Calculated properties

Fe$_2$OF$_4$ in I222 by r2SCAN+U -> largest atom-resolved magnetic moment 3.75 Bohr magnetons, magnetic polarization J 0.00 T, energy of the lowest non-ferromagnetic order relative to the ferromagnetic state -269.8 meV per magnetic atom
Ba-Mg-Mn-Bi compound BaMgMnBi$_2$ in P4/nmm by r²SCAN -> largest atom-resolved magnetic moment 4.30 Bohr magnetons, magnetic polarization J 0.00 T, energy of the lowest non-ferromagnetic order relative to the ferromagnetic state -243 meV per magnetic atom
KCr$_2$OsO$_6$ (potassium chromium osmium oxide) in C222$_1$ by r²SCAN -> formation energy per atom -1.92 eV per atom
Na$_2$FeTeO$_6$ in P$\bar{3}$1c by r2SCAN+U -> formation energy per atom -1.56 eV per atom